Compound & Symmetry & System & Functional & Atomic volume [Å³/atom] \\
\hline
Si3H & P-3m1, trigonal & +1% biaxial strain in the (0001) plane & LDA & 17.4 \\